Simulation summary

When Mn2AlP2 [Cmmm] is calculated with DFT-LDA, the near-Fermi-level density of states (DOS, window half-width ≈ 0.2 eV) is 0.756 states/eV per atom, the DOS spin polarization near E_F is -13.23 % and the maximum local spin moment is 1.678 μB.

We ran WC on trigonal IrPtO₄ [P3̄m1] and found that its near-Fermi-level density of states (DOS, window half-width ≈ 0.2 eV) is 0.442 states/eV per atom.

We ran r2SCAN meta-GGA on orthorhombic TiW [Cmmm] (ε_biax = +1% in the (010) plane) and found that its near-Fermi-level density of states (DOS, window half-width ≈ 0.2 eV) is 1.339 states/eV per atom, its average band velocity magnitude at E_F is 4.110 10⁵ m/s, its strain energy per atom is 2.841 meV per atom and its ⟨σ_∥⟩ (tension positive) is 2.716 GPa.

When hexagonal CrWN₂ [P6̄m2] (ε_biax = -0.5% in the (0001) plane) is calculated with DFT-LDA, the near-Fermi-level density of states (DOS, window half-width ≈ 0.2 eV) is 0.781 states/eV per atom, the average band velocity magnitude at E_F is 3.499 10⁵ m/s and the maximum local spin moment is 0.001 μB.

We ran DFT (PBE) on orthorhombic NbMo [Cmmm] and found that its near-Fermi-level density of states (DOS, window half-width ≈ 0.2 eV) is 0.640 states/eV per atom and its average band velocity magnitude at E_F is 7.491 10⁵ m/s.

When rhombohedral PbZnTe₂ [R3̄m] is calculated with DFT (PBEsol), the near-Fermi-level density of states (DOS, window half-width ≈ 0.2 eV) is 0.206 states/eV per atom and the average band velocity magnitude at E_F is 6.051 10⁵ m/s.

When B2 CoFe [Pm3̄m] (under uniaxial strain of +2.4% in the [001] direction) is calculated with DFT (PBE), the near-Fermi-level density of states (DOS, window half-width ≈ 0.2 eV) is 0.681 states/eV per atom, the average band velocity magnitude at E_F is 3.980 10⁵ m/s, the DOS spin polarization near E_F is -53.89 %, the maximum local spin moment is 2.805 μB, the strain energy per atom is 3.543 meV per atom and the stress along the uniaxial loading direction (positive for tension) is 3.897 GPa. As measured, unstrained CoFe (Pm-3m) has an ordered moment of 2.9 μB (for Fe).

When rhombohedral GeBiSbSe₄ [R3m] (ε_biax = -0.75% in the (0001) plane) is calculated with DFT-LDA, the near-Fermi-level density of states (DOS, window half-width ≈ 0.2 eV) is 0.375 states/eV per atom.

When trigonal LaAl₂Ge₂ [P3̄m1] (ε_biax = +1.5% in the (0001) plane) is calculated with r2SCAN meta-GGA, the near-Fermi-level density of states (DOS, window half-width ≈ 0.2 eV) is 0.334 states/eV per atom, the strain energy per atom is 3.741 meV per atom and the ⟨σ_∥⟩ (tension positive) is 1.653 GPa.

When cubic Cs₂PtAuO₆ [Fm3̄m] (under 5 GPa) is calculated with DFT (PBEsol), the near-Fermi-level density of states (DOS, window half-width ≈ 0.2 eV) is 1.101 states/eV per atom.

We ran WC on orthorhombic ZrHfNbN₃ [Imm2] and found that its near-Fermi-level density of states (DOS, window half-width ≈ 0.2 eV) is 0.326 states/eV per atom.

When tetragonal Ta₃Nb₂Ru₅ [P4/mmm] (ε_biax = -2% in the (110) plane) is calculated with DFT-LDA, the near-Fermi-level density of states (DOS, window half-width ≈ 0.2 eV) is 1.016 states/eV per atom.